Computed values

compound & space group & system & method & remark & result \\
\hline
IrPt3Ge2Si2 & Pm & - & PBEsol & - & density of states within about 0.4 eV of the Fermi level 0.265 states/eV per atom \\
zinc-blende tin carbide(110) slab & F-43m & film thickness: 3.6 Å, termination: H & r²SCAN & - & ionization energy 5.13 eV \\
tin diselenide (SnSe₂) & - & neutral vacancy on the Sn sublattice in a sheet, 36 atoms per supercell & PBE & - & net spin moment of the cell 4 μB; largest spin moment on one atom 0.356 μB \\
Fe₂CuSr₃O₆ & P4/mmm & neutral O self-interstitial, 48 atoms per supercell & r²SCAN & doubtful & net spin moment of the cell 29.09 μB \\
C15b SnCu₄Mg & - & neutral vacancy on the Cu sublattice, 24 atoms per supercell & LDA & - & density of states within about 0.4 eV of the Fermi level 0.293 states/eV per atom \\
BeFeCoSi & F-43m & (110) surface, 7.5 Å film & LDA & doubtful & theoretical band gap 0.00 eV \\
2H-WTe2 & P63/mmc & sheet, 4 layers & rev-vdW-DF2 & doubtful & hole mass (harmonic mean over directions) 0.416 m_e \\
Co₉WTa₂ & R3m & - & RPBE & - & density of states within about 0.4 eV of the Fermi level 0.932 states/eV per atom \\
AlGaYN₃ & Cm & - & PBE & - & hole mass (harmonic mean over directions) 1.252 m_e; shear modulus (Hill average) 66.50 GPa; Young's modulus (Hill average) 174.5 GPa; Poisson's ratio (Hill average) 0.312; longitudinal speed of sound in a polycrystal 7.116 km/s; transverse speed of sound in a polycrystal 3.717 km/s \\
Al6P2Sb3As & Cm & - & PBEsol & doubtful: it includes the strain energy of another functional's geometry & energy of mixing from Al3PAs2 and Al3PSb2 in the Cm structure 7.730 meV/atom \\
SnSi₂CGe₂(010) slab & Imm2 & 5.8 Å thick & PBE & - & mean distance to the nearest neighbour 2.255 Å; distance between the film's outermost nuclei 4.843 Å; shortest distance between two atoms 1.931 Å \\
Mo₃V & Cmmm & - & PBEsol & - & volume 14.8 Å³/atom \\